Computed values

formula; symmetry; system; theory; result
orthorhombic AlCa3P3; Pnma; Al-on-P antisite (AlP), site 4c at 0.04 0.25 0.35, in the growth that favours it most; r2SCAN with HSE06 band edges; "formation energy with Fermi level at valence band top (charge +3) 1.62 eV; formation energy with Fermi level at valence band top (charge +2) 1.15 eV; formation energy with Fermi level at valence band top (charge +1) 1.47 eV; formation energy with Fermi level at valence band top (charge 0) 1.95 eV; formation energy with Fermi level at valence band top (charge -1) 2.94 eV; formation energy with Fermi level at valence band top (charge -2) 4.62 eV"
monoclinic HfO4Zr; Pc; Si–Ta defect pair (SiHf–TaHf), an ordered alloy; r2SCAN; "transition level above valence band (+2/+1) 0.13 eV; transition level above valence band (+1/-1) 4.02 eV"